We ran DFT-HSE06 on KBeH3 in Pm-3m and found that its theoretical energy band gap is 1.24 eV.
We ran G0W0 with spin-orbit coupling on PbFCl-type calcium hydride chloride and found that its theoretical energy band gap is 6.40 eV.
When CaThSe2 in R-3m is calculated with DFT-r2SCAN, the theoretical energy band gap is 0.00 eV.
We ran DFT-r2SCAN on Ba3Mg4Ga4 in I4/mmm and found that its theoretical energy band gap is 0.00 eV.
When TlC2O2 in C2/m is calculated with DFT-HSE06, the theoretical energy band gap is 2.77 eV.
When Al2O2(C4O4) in C2/m is calculated with r2SCAN+rVV10, the theoretical energy band gap is 2.99 eV.
We ran r2SCAN+rVV10 on Hg2NbS2 in Cmc21 and found that its theoretical energy band gap is 0.00 eV.
We ran DFT-HSE06 on MnGe3Se4 in R3m and found that its theoretical energy band gap is 0.54 eV.